DFT results

Calculations on the gas-phase dissociative ionization e⁻ + SiHBr2I → SiBr2I⁺ + H + 2 e⁻ with B2GP-PLYP-D3(BJ)//ωB97X-D3(BJ) (remark: not checked against measurements) yield a thermochemical threshold energy at 0 K of 10.96 eV.
With ωB97M-V//ωB97X-D3(BJ), we obtain for the ZrBr2 + Cl⁻ channel of DEA to gaseous ZrClBr2 (remark: not checked against measurements) a thermochemical threshold energy at 0 K of 1.65 eV.
Calculations on the band of the N-H stretch of NH bonded to two Si (2 modes per cell) on amorphous Si2N2O with 1.7 NH2/nm², 3.4 OH/nm² and 3.4 NH/nm² (1.2 nm² cell) with r2SCAN+rVV10 (remark: one small patch, and a learned potential made the glass) yield a mean length of the stretching bonds of 1.015 Å and a Cartesian force constant between the bond's two atoms (along the bond) of 41.1 eV/Å².
Calculations on dissociative electron ionisation of an isolated SeBr molecule into Se⁺, neutral Br and 2 outgoing electrons with CCSD(T)//ωB97X-D3(BJ) (remark: not checked against measurements) yield a thermochemical threshold energy at 0 K of 11.80 eV.
With r2SCAN + a Boltzmann size-effect model, we obtain for tetragonal pentatungsten trisilicide ((110) top surface, current in that plane and perpendicular to [001], single crystal with fully diffuse surfaces) (remark: not checked against measurements; its bulk resistivity comes from a calculation that missed its lab check) a square-wire resistivity at 295 K (5 nm wide) of 67.0 μΩ cm, a square-wire resistivity at 295 K (10 nm wide) of 55.5 μΩ cm and a square-wire resistivity at 295 K (20 nm wide) of 50.0 μΩ cm.
Calculations on the etch step (*Ge)2(*GeH)SiF + HF(g) + H2O(g) → (*Ge)(*GeH)SiF2 + *GeH + H2O(g) (HF breaking the Si-Ge back bond, with H2O as the proton's relay; Ge in place of three of the site's Si neighbours) on Si(100)-(2×1), with one H on each dimer atom (1.18 nm² cell) with ωB97M-V//r2SCAN+rVV10 (remark: r2SCAN+rVV10 missed its lab check on barriers; a higher saddle may lie on the way; the saddle covers only a later part of the step; the saddle covers only part of the step) yield a reverse barrier (from the adsorbed products) of 1.51 eV.
Calculations on the NH-decorated oxygen vacancy close to the a-SiO2/a-InGaZnO4 interface in model 2 (1.7 Å into the amorphous SiO2 from interface 1) with HISS (remark: one site in one model; includes a wider rearrangement of the stack; the passivant doesn't stay bonded at the defect; not checked against measurements) yield a passivation reaction energy (negative if exothermic) exchanging atoms with N2 molecules and H2 molecules (Fermi level at mid-gap of amorphous InGaZnO4) of -1.60 eV and a passivation reaction energy (negative if exothermic) from NH3, releasing H2 (Fermi level at mid-gap of amorphous InGaZnO4) of -0.37 eV.
With rev-vdW-DF2, we obtain for the reaction AlCl3* → AlCl2* + Cl* on Al/Ni-terminated NiAl(110) a Al-Cl distance in the transition state (breaking bond) of 2.91 Å, a magnitude of the transition state's imaginary frequency (rigid slab) of 10 cm-1, a net Bader charge on the adsorbate in the transition state of -0.41 e and a zero-point correction to the forward barrier of -0.02 eV.
Calculations on gaseous TMDSO (name: 1,1,3,3-tetramethyldisiloxane) with ωB97X-D3(BJ) yield a zero-point energy of 4.659 eV.
With scalar-relativistic Hartree-Fock, we obtain for a pair of neutral S and Cs atoms in vacuum (lowest electronic state found, relative to the separate atoms) (remark: not checked against measurements) an interaction energy (0.25 Å apart) of 9134.7 eV, an interaction energy (0.3 Å apart) of 6081.2 eV, an interaction energy (0.35 Å apart) of 4108.7 eV, an interaction energy (0.4 Å apart) of 2885.8 eV, an interaction energy (0.45 Å apart) of 2103.3 eV and an interaction energy (0.5 Å apart) of 1583.1 eV.
With r2SCAN+rVV10//rev-vdW-DF2, we obtain for the reaction 2 Al(CH3CH(CH2)CH3)3(g) + RhCp(CO)2(g) → RhAl(s) + AlCp(g) + 6 CH3C(CH2)CH3(g) + 2 CO(g) + 3 H2(g) (remark: this method missed its lab check, putting depositions too far uphill) an electronic reaction energy of 4.80 eV, a reaction free energy with each gas at 1 bar (200 °C) of -2.41 eV, a reaction free energy with each gas at 1 bar (300 °C) of -3.70 eV and a reaction free energy with each gas at 1 bar (400 °C) of -4.99 eV.
Calculations on Tc_{Zr} in baddeleyite (zirconium oxide) (in its lowest form at each charge) with DFT-r2SCAN (remark: the supercell may bias an open shell's anisotropy; not checked against measurements) yield a slope of the formation energy with tensile biaxial strain in the (001) plane (charge 0) of 86 meV/% and a slope of the formation energy with tensile strain under uniaxial stress along [100] (charge 0) of -1 meV/%.
With TASK on r2SCAN geometries, we obtain for Si3Ge (space group P-4m2) in which Bi replaces 2.08% of the Si atoms (7.5×10²⁰ cm⁻³) (ordered alloy, periodic array of neutral dopants, site beside 2 Si and 2 Ge, at the undoped r2SCAN lattice, site symmetry mm2, no spin-orbit coupling) (remark: not checked against measurements; another form is close in energy, and other methods may prefer it; the sampled k-points may miss some valleys) a Fermi level above the conduction band edge of 0.385 eV.
With scalar-relativistic r2SCAN, we obtain for an isolated pair of neutral Fe and Tc atoms (lowest electronic state found, the interaction energy over the bare nuclei's repulsion) (remark: not checked against measurements; r2SCAN's free Tc atom has a configuration that isn't the lowest in CCSD(T)) a screening function (0.9 Å apart) of 0.00942, a screening function (1 Å apart) of 0.00610, a screening function (1.1 Å apart) of 0.00389, a screening function (1.2 Å apart) of 0.00239, a screening function (1.3 Å apart) of 0.00139 and a screening function (1.4 Å apart) of 0.000748.
Calculations on Al migration by the vacancy mechanism in Ti3SiC2 (P63/mmc) (on Si's site, paired with a vacancy of Si) with optB86b-vdW on r2SCAN geometries (remark: the same calculation in r2SCAN missed its lab check) yield an activation energy of diffusion at a fixed vacancy concentration of 1.02 eV.
Calculations on a surface Ru atom (bonded to H and 9 Ru; level with the adsorbate-free surface's top heavy atom; one of 6 alike) beside reacted AsH3 (split into As (on Ru) and 3 × H (on Ru)) on bare Ru(0001) (coverage 0.99 per nm²) with r2SCAN ΔSCF on r2SCAN+rVV10 geometries (remark: its lab check passed, but had no case like this; other products may be lower) yield a core-level Ru 3d5/2 binding energy (from the Fermi level, calibrated to one measured line) of 279.70 eV, a core-level Ru 3d5/2 binding-energy shift (relative to the substrate's own line) of -0.30 eV, an initial-state part of the Ru 3d5/2 shift (relative to the substrate's own line) of -0.23 eV and a final-state (screening) part of the Ru 3d5/2 shift (relative to the substrate's own line) of -0.07 eV.
With DFT-r2SCAN, we obtain for an O atom (neighbours Ga at 1.84 Å (which has 3 O), Zn at 2.01 Å (4 O), In at 2.23 Å (5 O), Ga at 2.31 Å (5 O); 2.82 Å from the defect) at an O vacancy (charge +1; the missing O was bonded to 2 Ga and 1 Zn; nearest metals Ga at 1.6 Å, Ga at 1.9 Å, Zn at 2.1 Å, Zn at 3.0 Å and In at 3.2 Å) in amorphous In-Ga-Zn oxide (In:Ga:Zn = 2:1:2) (remark: a learned potential made the glass; this form is never the stable one in HSE06) a net s spin on the atom (in its PAW sphere) of 0.004 electrons and a net p spin on the atom (in its PAW sphere) of 0.049 electrons.
With RPBE ΔSCF on r2SCAN+rVV10 geometries, we obtain for an N atom (bonded to O, and to Ir of the surface) of intact adsorbed NO on p(2×2)-O/Ir(111) (0.25 ML, fcc hollow) (coverage 0.98 per nm²) (remark: not checked against measurements) a core-level N 1s binding-energy shift (relative to N bonded to 3 H in gaseous NH3, after adding the adsorbate-free surface's work function) of 0.58 eV.
Calculations on the reaction Sn* + F* + HCl(g) → SnCl* + HF(g) at a top Sn atom (originally bonded to 6 F) on SnF4 surface with (001) orientation (1.65 nm² cell) with rev-vdW-DF2//r2SCAN+rVV10 (remark: not checked against measurements) yield a reaction energy of the ligand's uptake of -0.33 eV.
With transition-state theory on ωB97M-V, we obtain for the gas-phase reaction Se(OiPr)2 + NH3 → Se(NH2)(OiPr) + iPrOH (remark: not checked against measurements; the barrier from the reactants' complex may be much higher) a log10 of the rate per molecule in s⁻¹ under 100 Pa of the co-reactant (200 °C) of -13.6, a log10 of the rate per molecule in s⁻¹ under 100 Pa of the co-reactant (300 °C) of -10.8 and a log10 of the rate per molecule in s⁻¹ under 100 Pa of the co-reactant (400 °C) of -8.8.
Calculations on gaseous Ta(NtBu)Br2 (name: dibromo(tert-butylimido)tantalum) with PBE0-D3(BJ)//ωB97X-D3(BJ) (remark: not checked against measurements) yield a vertical ionization energy of 7.95 eV, an adiabatic ionization energy of 7.49 eV and a vertical electron affinity of 1.31 eV.
Calculations on the second intermediate in the aqueous oxidation of the Ge-Si bond of Ge(OH)3-SiH3 (a cluster model of SiGe) by peracetic acid (3 further explicit waters, etchant at 1 mol/L, multistep oxidation; at this point: with the bond whole) with ωB97M-V/SMD//B3LYP-D4 yield a Ge-Si Wiberg bond order (bond to the leaving group) of 0.80, an intrinsic atomic orbital charge on the central Ge of 1.23 e and an intrinsic atomic orbital charge on the leaving Si of 0.64 e.
With DLPNO-CCSD(T)/CBS//B3LYP-D4 plus ωB97M-V/SMD solvation, we obtain for the solution reaction HBr + Ti(OH)3(OTi(OH)3) → TiBr(OH)3 + Ti(OH)4 (solvent: water) (undissociated molecules at 1 mol/L in pure water, no explicit solvent) (remark: checked against only a few measurements) a Gibbs energy of reaction at 25 °C of -18.9 kJ/mol.
Calculations on an O atom (bonded to 1 In, 1 Ga and 1 Zn; 3.04 Å from the defect) at an O vacancy holding one H (charge +1; as H on metal; the missing O was bonded to 1 In, 1 Ga and 2 Zn; nearest metals Ga at 1.9 Å, Zn at 2.1 Å, Zn at 2.5 Å, In at 2.6 Å and Ga at 3.5 Å) in a-InGaZnO4 model prepared by cooling at 3 K/ps with DFT-r2SCAN (remark: such values missed their lab check; a learned potential made the glass) yield a quadrupole coupling C_Q of ¹⁷O of 5.55 MHz and a field-gradient asymmetry η of 0.39.